First-principles data

According to r²SCAN+rVV10, Ti-doped antipolar orthorhombic Pbca Hf$_{0.5}$Zr$_{0.5}$O$_{2}$ with 6.25% of the cation sites occupied by Ti (in-plane cell vectors of the polar phase's (001) plane scaled by -1% biaxial strain, own orientation of lowest energy, one special quasi-random Hf$_{15}$Zr$_{15}$Ti$_{2}$O$_{64}$ cell) (remark: not checked against measurements) has a shortest edge length of the pseudo-cubic unit cell of 4.968 Å, an intermediate pseudo-cubic cell parameter of 5.070 Å and a largest pseudocubic lattice parameter of 5.190 Å.

According to LC-ωPBE-D3(BJ)/SMD//B3LYP-D4, the aqueous cleavage of the Si-O bond of Si(OH)2-O in the ring Si(OH)2O(Si(OH)2O) (a cluster model of strained SiO2) by H3PO4 (microsolvated by 3 extra waters, 1 mol/L etchant, associative route) (remark: this method missed its lab check) has a G$_{rel}$ of the reactant complex (RC) at 25 °C, with the infinitely separated reactants set to zero of 15.3 kJ/mol, a relative Gibbs energy of intermediate 1 (adduct, 25 °C, separated reactants = 0) of -1.7 kJ/mol, a ΔG of TS2 vs. separated reactants (H transfer, 25 °C) of 2.1 kJ/mol, a Gibbs energy ΔG of the 2nd intermediate (addition complex) relative to the infinitely separated reactants at 25 °C of 3.4 kJ/mol, a relative Gibbs energy of transition state 3 (Si-O cleavage and 3 H transfers, separated reactants = 0, 25 °C) of 11.7 kJ/mol and a Gibbs free energy change from the separated reactants to the product complex at 25 °C of -66.9 kJ/mol.

According to optB88-vdW//r²SCAN+rVV10, butylphosphonic acid adsorbed on wurtzite CoO(0001) with 5.7 bridging OH per nm² (a model of native cobalt oxide) (supercell area of 1.40 nm²) (remark: not checked against measurements; this method nearly closes the oxide's gap) has an energy of molecular adsorption, with negative values meaning bound of -1.98 eV.

At the PBE0-D3(BJ)//ωB97X-D3(BJ) level, the gas-phase ligand exchange Pt(MeCp)(CH3)3 + AlCl3 → Pt(CH3)3Cl + Al(MeCp)Cl2 (remark: not checked against measurements) shows a heat of reaction ΔH at 298 K of 85.5 kJ/mol.

At the r2SCAN level, the $\mathrm{W_{Ga}}$ defect in Ga1 N1 (spin-polarized, total moment 1 μB at charge state +2 and 2 μB at charge state +1) (remark: this method missed its lab check) shows an ε(2+/+) − E$_{v}$ of 1.42 eV and an E$_{c}$ − ε(2+/+) of 0.95 eV.

At the transition-state theory on HSE06-D3(BJ)//r²SCAN+rVV10 level, the reaction [C4H9S]* + Hf(NEtMe)4 → NEtMe* + [C4H9S]Hf(NEtMe)3 (Hf(NEtMe)4 = tetrakis(ethylmethylamido)hafnium) at a full inhibitor layer of butanethiol (bound by BuSH + OH* → C4H9S* + H2O; 3.3 per nm²), less one molecule per cell, on OH-terminated amorphous HfO$_{2}$ (6.7 OH nm⁻²) (at a gas pressure of 10 Pa, in a 1.19 nm² simulation cell) (remark: not checked against measurements; an unconfirmed saddle; one patch of a glass that a learned potential made; the separated products may be too high; with estimated vibrations) shows a log10 of the net rate per site in s⁻¹ at 150 °C, ignoring competing reactions of -16.3, a log10 of the net rate per site in s⁻¹ at 250 °C, ignoring competing reactions of -12.8 and a log10 of the net rate per site in s⁻¹ at 350 °C, ignoring competing reactions of -10.5.

According to RPBE, P substituting for Ti at the (113) twin boundary in C54 TiSi2 (one solute atom per 0.72 nm², with a the shortest axis and c the longest) (remark: not checked against measurements; the solute relaxes over 1 Å off that site) has an energy of the solute at its most stable segregation site minus that on a substitutional site in bulk TiSi$_{2}$ of -2.15 eV.

According to transition-state theory on ωB97M-V//r²SCAN+rVV10 with a CCSD(T) cluster correction, the etch step (*Ge)(*GeH)(*Si)SiH + HF(g) + HF(g) → (*Ge)(*GeH)(*Si)SiF + HF(g) + H2(g) (HF replacing H, with a second HF as the proton's relay) on Si$_{0.5}$Ge$_{0.5}$(100)-(2×1), with one H on each dimer atom (one Si at the site coordinated before the step to H at 1.49 Å, Si at 2.36 Å and Ge at 2.40 and 2.45 Å, 1.22 nm² simulation cell) (remark: r2SCAN+rVV10 missed its lab check on barriers; one random arrangement of the alloy) has a log10 k (k in s⁻¹) at 25 °C, starting from the adsorbed state of -13.3, a log10 k (k in s⁻¹) at 250 °C, starting from the adsorbed state of -2.7 and a log10 k (k in s⁻¹) at 600 °C, starting from the adsorbed state of 2.9.

At the r²SCAN+rVV10 on rescaled rev-vdW-DF2 geometries level, substitutional Ge at a top-layer Sc site of the Sc-terminated ScSi(010) surface (axes c < a < b) (remark: the same calculation in rev-vdW-DF2 missed its lab check on pure metals; run without spin, though it may be magnetic; reference state: run without spin, though it may be magnetic) shows an energy of the impurity at this site relative to the same kind of site 4.8 Å deep (negative means more stable here) of -1.28 eV.

According to ωB97M-V/SMD//B3LYP-D4, the aqueous cleavage of the Si-O bond of SiH2(OSiH3)-OSiH3 (a cluster model of hydrogen silsesquioxane) by water (helped by H3PO4) (microsolvated by 3 extra waters, 1 mol/L etchant, associative route) (remark: this method missed its lab check) has a gas-phase electronic energy component of the Gibbs free energy of activation at 25 °C of 25.4 kJ/mol, a continuum solvation contribution to ΔG‡ at 25 °C of 0.1 kJ/mol, a ZPE correction to the activation free energy at 25 °C of -3.5 kJ/mol, a finite-temperature enthalpy correction to the Gibbs free energy barrier (without ZPVE) at 25 °C of -3.4 kJ/mol and a −TΔ‡S (25 °C) of 62.9 kJ/mol.

At the rev-vdW-DF2 level, CH$_{3}$ on the Al/Ni-terminated (110) facet of NiAl after preadsorption of 2.4 Cp rings per nm² (A = 1.64 nm²) (remark: the search may have missed a lower arrangement of the layer) shows a d$_{min}$(C–Al), adsorbate C to surface Al of 2.10 Å and a max. C-H bond length (adsorbate) of 1.12 Å.

According to RPBE, the $\mathrm{Sb_{Au}}$ defect in Au (remark: the same calculation in PBEsol missed its lab check) has a V$_{rel}$ of 7.4 Å^3, a strain derivative of the formation energy under tensile biaxial strain in the (111) plane of -32 meV/% and a dE_f/dε (uniaxial stress ∥ [100], tensile ε > 0) of -4 meV/%.

According to scalar-relativistic r²SCAN, an isolated pair of neutral F and V atoms (lowest electronic state found, relative to the separate atoms) (remark: not checked against measurements) has a two-body interaction energy at 0.4 Å separation of 898.1 eV, a two-body interaction energy at 0.45 Å separation of 650.2 eV, a two-body interaction energy at 0.5 Å separation of 467.3 eV and a two-body interaction energy at 0.6 Å separation of 244.4 eV.

According to ωB97M-V//ωB97X-D3(BJ), the I-loss channel forming BBr⁻ in DEA to gaseous BBrI (remark: not checked against measurements) has a 0 K thermochemical threshold energy of 1.66 eV.

According to HSE06 + transition-state theory with a kT/h prefactor, near-interface oxygen vacancy in a-ZrO$_{2}$/a-SiO$_{2}$ (2.7 Å into the amorphous ZrO2 from interface 1, total charge +1, reaction: H in the O vacancy → the vacancy + H on a nearby anion) (remark: one path at one site in one model; the products have a lower arrangement; not checked against measurements) has a log10(k$_{reverse}$ [s⁻¹]) at 125 °C, incl. ZPE of 9.3 and a log10(k$_{reverse}$ [s⁻¹]) at 400 °C, incl. ZPE of 11.0.

According to optB88-vdW//r²SCAN+rVV10, the reaction Ru(EtCp)(dmpd) → C14H19Ru* + H* (by C-H scission; Ru(EtCp)(dmpd) = (2,4-dimethylpentadienyl)(ethylcyclopentadienyl)ruthenium) at a full inhibitor layer of bis(dimethylamino)dimethylsilane (bound by SiMe2(NMe2)2 → SiC6H17N2* + ½ H2; 1.9 per nm²), less one molecule per cell, on clean ruthenium (0001) surface (supercell area of 1.57 nm²) (remark: not checked against measurements) has an adsorbed-product state energy with respect to the isolated reactants of -1.43 eV.

At the ωB97M-V//r²SCAN+rVV10 level, the reaction Mg(NH3)* + 2 Cl* → Mg vacancy + MgCl2(NH3)(g) at a top Mg atom (originally bonded to 5 Cl) on (10$\bar{1}$4)-oriented MgCl$_{2}$ surface (cell area 1.56 nm²) (remark: not checked against measurements) shows an E$_{des}$(etch product) of 3.27 eV.

According to r²SCAN+rVV10 with HSE06 band edges, the $\mathrm{Cu_{Mo}}$ defect in 2H-MoS$_{2}$ (Δμ$_{i}$ = 0 for all elements, relative to the elemental phases) (remark: not checked against measurements) has a defect formation enthalpy with the Fermi energy at midgap of 5.78 eV and a stable charge state q at midgap E$_{F}$ of -1 e.

According to B2GP-PLYP-D3(BJ)//ωB97X-D3(BJ), the gas-phase dissociative electron attachment e⁻ + AlMe(acac) → AlMe + acac⁻ (acac: acetylacetonato) (remark: not checked against measurements) has a 0 K thermochemical threshold energy of 1.36 eV.

According to HSE06, F_i defect in amorphous In-Ga oxide, cation ratio In:Ga = 1:2 (fluoride site at q = -1, F–In bond lengths 2.10 and 2.10 Å, Fermi level at the CBM, referenced to ½F$_{2}$) (remark: a learned potential made the glass; not checked against measurements; one site in one model) has an E^f (q = -1) of -3.21 eV.

At the r²SCAN-D4//ωB97X-D3(BJ) level, the gas-phase dissociation InMe(CF3) → In(CF3) + CH3 (remark: not checked against measurements) shows a bond dissociation energy D_0 of 0.96 eV.

According to HSE06 on r²SCAN+rVV10 geometries, Hf$_{0.5}$Zr$_{0.5}$O$_{2}$ in the polar orthorhombic Pca2_1 phase ((001) epitaxial film, biaxial strain of -1%, alloy modelled by one Hf$_{16}$Zr$_{16}$O$_{64}$ SQS, spatially uniform switching where the spacer layers turn polar and the polar layers turn into spacers) has a calculated energy gap (at the transition state) of 6.05 eV.

According to B3LYP-D4/C-PCM with no outer waters, [Fe(H$_{3}$SiO$_{4}$)$_{2}$(H$_{2}$O)$_{4}$]⁺ in aqueous solution (octahedral, sextet, ligand bound by 2 O, protonated at O ×6; ligand, in any protonation state: silicate) has a highest harmonic frequency of 3816 cm⁻¹.

According to HISS, a nearest-neighbor $\mathrm{V_{Al}}$–$\mathrm{Be_{Al}}$ pair in Al1 N1 (total magnetic moment 1 μB for q = +1 and 0 μB for q = 0, metastable configuration at q = 0) (remark: the same atoms are lower as another defect; this method missed its lab check) has an ε(+/0) − E$_{v}$ of 2.06 eV and an E$_{c}$ − ε(+/0) of 4.56 eV.